First-principles data

Compound; Symmetry; Theory; Result
AgB3O5; Pna21; r2SCAN; "√⟨u_a²⟩ of Ag at 298 K 0.109 Å; rms displacement of Ag along the b axis at 298 K 0.089 Å; Ag c-axis RMS displacement at 298 K 0.124 Å; √⟨u_a²⟩ of B at 298 K 0.068 Å; rms displacement of B along the b axis at 298 K 0.065 Å; B c-axis RMS displacement at 298 K 0.075 Å"
monoclinic MgGe(PO₄)₂; C2/m, No. 12; r2SCAN; "√⟨u_a²⟩ of Mg at 298 K 0.076 Å; rms displacement of Mg along the b axis at 298 K 0.108 Å; Mg c-axis RMS displacement at 298 K 0.080 Å; √⟨u_a²⟩ of Ge at 298 K 0.056 Å; rms displacement of Ge along the b axis at 298 K 0.059 Å; Ge c-axis RMS displacement at 298 K 0.060 Å"
monoclinic C₇H₂NBr₂Cl; P2₁/m, No. 11; r2SCAN+rVV10; "√⟨u_a²⟩ of N at 298 K 0.212 Å; rms displacement of N along the b axis at 298 K 0.183 Å; N c-axis RMS displacement at 298 K 0.206 Å; √⟨u_a²⟩ of Br at 298 K 0.194 Å; rms displacement of Br along the b axis at 298 K 0.153 Å; Br c-axis RMS displacement at 298 K 0.184 Å"
Ba2La3Si3O12F; P63/m; r2SCAN; "O c-axis RMS displacement at 298 K 0.093 Å; rms vibrational amplitude of oxygen in a direction perpendicular to c at 298 K 0.097 Å; F c-axis RMS displacement at 298 K 0.183 Å; rms vibrational amplitude of fluorine in a direction perpendicular to c at 298 K 0.095 Å"
NiCoGeO4; Imma; r2SCAN+U; "√⟨u_a²⟩ of Ge at 298 K 0.056 Å; rms displacement of Ge along the b axis at 298 K 0.056 Å; Ge c-axis RMS displacement at 298 K 0.057 Å; √⟨u_a²⟩ of O at 298 K 0.070 Å; rms displacement of O along the b axis at 298 K 0.070 Å; O c-axis RMS displacement at 298 K 0.070 Å"
orthorhombic BaCu₂O₃; Cmmm, No. 65; r2SCAN; "√⟨u_a²⟩ of Ba at 298 K 0.077 Å; rms displacement of Ba along the b axis at 298 K 0.096 Å; Ba c-axis RMS displacement at 298 K 0.084 Å; √⟨u_a²⟩ of Cu at 298 K 0.067 Å; rms displacement of Cu along the b axis at 298 K 0.064 Å; Cu c-axis RMS displacement at 298 K 0.104 Å"
hexagonal YMnO₃; P6₃cm, No. 185; r2SCAN+U; "Y c-axis RMS displacement at 298 K 0.069 Å; rms vibrational amplitude of yttrium in a direction perpendicular to c at 298 K 0.059 Å; Mn c-axis RMS displacement at 298 K 0.053 Å; rms vibrational amplitude of manganese in a direction perpendicular to c at 298 K 0.076 Å; O c-axis RMS displacement at 298 K 0.067 Å; rms vibrational amplitude of oxygen in a direction perpendicular to c at 298 K 0.075 Å"
triclinic BiZrO₄; P1̄, No. 2; r2SCAN; "√⟨u_a²⟩ of Bi at 298 K 0.071 Å; rms displacement of Bi along the b axis at 298 K 0.074 Å; Bi c-axis RMS displacement at 298 K 0.071 Å; √⟨u_a²⟩ of Zr at 298 K 0.067 Å; rms displacement of Zr along the b axis at 298 K 0.072 Å; Zr c-axis RMS displacement at 298 K 0.068 Å"
monoclinic YMoN₃; P2₁/m, No. 11; r2SCAN; "√⟨u_a²⟩ of Y at 298 K 0.071 Å; rms displacement of Y along the b axis at 298 K 0.065 Å; Y c-axis RMS displacement at 298 K 0.072 Å; √⟨u_a²⟩ of Mo at 298 K 0.061 Å; rms displacement of Mo along the b axis at 298 K 0.063 Å; Mo c-axis RMS displacement at 298 K 0.061 Å"
monoclinic Ba₂SrAl₂As₄; C2/m, No. 12; r2SCAN+rVV10; "√⟨u_a²⟩ of Ba at 298 K 0.110 Å; rms displacement of Ba along the b axis at 298 K 0.109 Å; Ba c-axis RMS displacement at 298 K 0.114 Å; √⟨u_a²⟩ of Sr at 298 K 0.097 Å; rms displacement of Sr along the b axis at 298 K 0.092 Å; Sr c-axis RMS displacement at 298 K 0.098 Å"
monoclinic MnCr(PO₄)₂; P2₁/m, No. 11; r2SCAN+U; "√⟨u_a²⟩ of P at 298 K 0.068 Å; rms displacement of P along the b axis at 298 K 0.066 Å; P c-axis RMS displacement at 298 K 0.060 Å; √⟨u_a²⟩ of O at 298 K 0.081 Å; rms displacement of O along the b axis at 298 K 0.087 Å; O c-axis RMS displacement at 298 K 0.080 Å"
inverse weberite MnGaF₅·2H₂O; -; r2SCAN+U; "√⟨u_a²⟩ of O at 298 K 0.127 Å; rms displacement of O along the b axis at 298 K 0.216 Å; O c-axis RMS displacement at 298 K 0.120 Å; √⟨u_a²⟩ of H at 298 K 0.162 Å; rms displacement of H along the b axis at 298 K 0.235 Å; H c-axis RMS displacement at 298 K 0.177 Å"
monoclinic MgFeGe₂O₆; C2/c, No. 15; r2SCAN+U; "√⟨u_a²⟩ of Ge at 298 K 0.062 Å; rms displacement of Ge along the b axis at 298 K 0.067 Å; Ge c-axis RMS displacement at 298 K 0.062 Å; √⟨u_a²⟩ of O at 298 K 0.080 Å; rms displacement of O along the b axis at 298 K 0.081 Å; O c-axis RMS displacement at 298 K 0.076 Å"
monoclinic KHoBeF₆; P2₁/m, No. 11; r2SCAN; "√⟨u_a²⟩ of Be at 298 K 0.090 Å; rms displacement of Be along the b axis at 298 K 0.092 Å; Be c-axis RMS displacement at 298 K 0.088 Å; √⟨u_a²⟩ of F at 298 K 0.105 Å; rms displacement of F along the b axis at 298 K 0.130 Å; F c-axis RMS displacement at 298 K 0.126 Å"
rhombohedral Ba₃YIrO₆; R3̄c, No. 167; r2SCAN; "O c-axis RMS displacement at 298 K 0.079 Å; rms vibrational amplitude of oxygen in a direction perpendicular to c at 298 K 0.088 Å"
orthorhombic Cs₂Mn₃Se₄; Ibam, No. 72; r2SCAN+rVV10; "√⟨u_a²⟩ of Se at 298 K 0.117 Å; rms displacement of Se along the b axis at 298 K 0.117 Å; Se c-axis RMS displacement at 298 K 0.119 Å"
tetragonal Zn₂SeS; P4̄m2, No. 115; r2SCAN; "Zn c-axis RMS displacement at 298 K 0.108 Å; rms vibrational amplitude of zinc in a direction perpendicular to c at 298 K 0.108 Å; Se c-axis RMS displacement at 298 K 0.093 Å; rms vibrational amplitude of selenium in a direction perpendicular to c at 298 K 0.094 Å; S c-axis RMS displacement at 298 K 0.094 Å; rms vibrational amplitude of sulfur in a direction perpendicular to c at 298 K 0.093 Å"
triclinic Tl₂Mn(H₂P₂O₇)₂·2H₂O; P1̄, No. 2; r2SCAN+U; "√⟨u_a²⟩ of Tl at 298 K 0.187 Å; rms displacement of Tl along the b axis at 298 K 0.190 Å; Tl c-axis RMS displacement at 298 K 0.175 Å; √⟨u_a²⟩ of Mn at 298 K 0.124 Å; rms displacement of Mn along the b axis at 298 K 0.129 Å; Mn c-axis RMS displacement at 298 K 0.122 Å"
trigonal BaZn₂As₂; P3̄m1, No. 164; r2SCAN; "Ba c-axis RMS displacement at 298 K 0.101 Å; rms vibrational amplitude of barium in a direction perpendicular to c at 298 K 0.094 Å; Zn c-axis RMS displacement at 298 K 0.105 Å; rms vibrational amplitude of zinc in a direction perpendicular to c at 298 K 0.110 Å; As c-axis RMS displacement at 298 K 0.089 Å; rms vibrational amplitude of arsenic in a direction perpendicular to c at 298 K 0.089 Å"
hexagonal Ca₆FeN₅; P6₃/mcm, No. 193; r2SCAN; "Ca c-axis RMS displacement at 298 K 0.088 Å; rms vibrational amplitude of calcium in a direction perpendicular to c at 298 K 0.091 Å; Fe c-axis RMS displacement at 298 K 0.079 Å; rms vibrational amplitude of iron in a direction perpendicular to c at 298 K 0.074 Å; N c-axis RMS displacement at 298 K 0.103 Å; rms vibrational amplitude of nitrogen in a direction perpendicular to c at 298 K 0.097 Å"
monoclinic C₂H₁₂ClNNa₂O₈P₂; P2₁/m, No. 11; r2SCAN+rVV10; "√⟨u_a²⟩ of N at 298 K 0.098 Å; rms displacement of N along the b axis at 298 K 0.121 Å; N c-axis RMS displacement at 298 K 0.133 Å; √⟨u_a²⟩ of H at 298 K 0.200 Å; rms displacement of H along the b axis at 298 K 0.203 Å; H c-axis RMS displacement at 298 K 0.178 Å"
orthorhombic Ta₂Ni₃S₈; Pbam, No. 55; r2SCAN; "√⟨u_a²⟩ of Ni at 298 K 0.082 Å; rms displacement of Ni along the b axis at 298 K 0.081 Å; Ni c-axis RMS displacement at 298 K 0.080 Å; √⟨u_a²⟩ of Ta at 298 K 0.074 Å; rms displacement of Ta along the b axis at 298 K 0.076 Å; Ta c-axis RMS displacement at 298 K 0.065 Å"
monoclinic Ho₂NiB₄O₁₀; P2₁/c, No. 14; r2SCAN+U; "√⟨u_a²⟩ of B at 298 K 0.057 Å; rms displacement of B along the b axis at 298 K 0.060 Å; B c-axis RMS displacement at 298 K 0.058 Å; √⟨u_a²⟩ of O at 298 K 0.060 Å; rms displacement of O along the b axis at 298 K 0.065 Å; O c-axis RMS displacement at 298 K 0.061 Å"
Gd2GeO5; Pnma; r2SCAN; "√⟨u_a²⟩ of Gd at 298 K 0.068 Å; rms displacement of Gd along the b axis at 298 K 0.060 Å; Gd c-axis RMS displacement at 298 K 0.068 Å; √⟨u_a²⟩ of Ge at 298 K 0.060 Å; rms displacement of Ge along the b axis at 298 K 0.067 Å; Ge c-axis RMS displacement at 298 K 0.057 Å"